Calculated properties

| Compound | Case | Method | Remark | ETS relative to the separated reactants [eV] | Transition-state energy relative to the adsorbed state [eV] | Transition-state energy difference between the inhibited and uninhibited surfaces (inhibited − uninhibited, each at its best site) [eV] | ΔE, separated reactants → adsorbed products [eV] | net reaction energy with reactants and products at infinite separation [eV] |
|---|---|---|---|---|---|---|---|---|
| amorphous SiO2 with 4.1 OH/nm² | reaction O-H* + InCp → O-In* + CpH (InCp = (cyclopentadienyl)indium) at a full inhibitor layer of (dimethylamino)trimethylsilane (bound by SiMe3(NMe2) + H* → SiC3H9* + C2H7N; 2.8 per nm²), 1.45 nm² surface unit cell | r2SCAN+rVV10 | not checked against measurements; one patch of a glass that a learned potential made; the slab has a lower form | 1.10 | 1.54 | 1.11 | -0.08 | 0.21 |